Calculated properties

BeZnO2 (space group P3m1), B substituting for Be, 1 in 9 | PET-OMat-S (machine-learned potential) | substitution energy: 2.74 eV
orthorhombic La₂Zn₆SnGe₂ (space group Amm2) | PET-OMat-S (machine-learned potential) | Hill shear modulus: 35.38 GPa | Young's modulus E in the Hill approximation: 90.03 GPa | highest Γ-point phonon frequency of the simulation cell: 226.8 cm⁻¹ | E_mix (ref. La₂Zn₆Ge₃ and La₂Zn₆Sn₃, both P6̄2m): 8.458 meV atom⁻¹ | Poisson's ratio (Hill): 0.272 | longitudinal sound velocity vl (polycrystalline): 4.067 km s⁻¹
rhombohedral Cd₂Zn₃O₅ (space group R3m) | PBE | a-axis lattice constant: 3.382 Å | lattice parameter c: 42.54 Å
LaLuY2O6 (space group Cm) | r2SCAN | cell volume per atom: 14.1 A^3/atom
tetragonal YFe₄Al₈ (space group I4/mmm), neutral aluminum vacancy (14-fold site), 26-atom cell, chemical potentials of the pure elements | PBEsol | energy of formation: 2.56 eV
AlGaZnO4 (space group R3m), N substituting for O (next to 3 Ga), 25% N | mBJ | total spin moment ms of the cell: 1 μ_B | largest atomic spin magnetic moment: 0.601 μ_B
8H-ZnS, neutral sulfur vacancy (site 1 of 4), supercell of 48 atoms | PBE0@PBE | calculated widest band gap in the vicinity of the Fermi level: 3.600 eV | calculated electronic gap between occupied and empty levels: 3.600 eV [observed: undoped ZnS (8H, P63mc): band gap = 3.83 eV]
MgZn4O5 (space group Cm), neutral O vacancy (site 1 of 5), 30-atom cell | r2SCAN | average outward breathing displacement of the defect's nearest neighbours: -0.210 Å | maximum host-atom displacement: 0.227 Å
calcite-type AlBO3 (space group R-3c), P substituting for O, 16.7% P | PBE | calculated widest band gap in the vicinity of the Fermi level: 1.454 eV | calculated electronic gap between occupied and empty levels: 0.000 eV
Cs2Te (space group Pnma), (001) surface, 17.1 Å film | PBEsol | ionization potential (IP): 3.11 eV [observed: Cs2Te (Pnma): ionisation energy = 3.5 eV (photoemission threshold, Eg + Ea)]
CdSnHg2Te4 (space group P4/mmm) | PBEsol | cell volume per atom: 28.0 A^3/atom
vacancy-ordered double perovskite Cs₂TiCl₆(111) surface, 5.9 Å slab | HSE06 | calculated lowest direct bandgap: 3.774 eV
monoclinic InAl₃As₃Sb (space group Cm) | HSE06 | calculated band-gap energy: 1.50 eV
orthorhombic SbTe₂I(001) surface (space group Pmma), 17.0 Å slab | r2SCAN | work function Φ: 5.07 eV
tetragonal V₃B₂(100) surface (space group P4/mbm), 8.6 Å slab | r2SCAN | work function Φ: 4.11 eV
trigonal Al₂PSb(112̄0) surface (space group P3m1), 4.1 Å slab | PBE+D3(BJ) | CBM depth below vacuum: 3.79 eV
LiTiO₂, thin (001)-oriented layer, about 8 Å thick, with indium in place of the outermost titanium | r2SCAN | electronic DOS in a window of about ±0.2 eV centered on the Fermi energy: 0.219 states/eV per atom
trigonal HfSeTe (space group P3m1), freestanding sheet, 2 ML | PBE+D3(BJ) (remark: doubtful) | work function Φ: 4.83 eV
orthorhombic Au₃In(100) surface (space group Pmmn), 4.7 Å slab | LDA (VWN) (remark: doubtful: it includes the strain energy of another functional's geometry) | γ_surf: 0.98 J m⁻²
Se (space group P3121), neutral Se vacancy, 27-atom cell | PBE | calculated electronic gap between occupied and empty levels: 0.000 eV
TiPBr (space group P3m1), sheet, 1 layer | HSE06 (remark: doubtful) | ionization potential (IP): 5.99 eV
triclinic SnTiSiO₆ (space group P1) | PBE (remark: doubtful) | directionally averaged hole effective mass (harmonic mean): 4.012 m_0
cubic HfZr₃N₄ (space group Pm3̄m) | PET-OMat-S (machine-learned potential) | Hill shear modulus: 131.0 GPa | Young's modulus E in the Hill approximation: 333.2 GPa | highest Γ-point phonon frequency of the simulation cell: 474.2 cm⁻¹ | E_mix (ref. HfN and ZrN, both Fm3̄m): 0.958 meV atom⁻¹ | Poisson's ratio (Hill): 0.272 | longitudinal sound velocity vl (polycrystalline): 6.899 km s⁻¹
monoclinic TaNbO₅(010) surface (space group P2₁/m), 5.7 Å slab | PBE | CBM depth below vacuum: 3.72 eV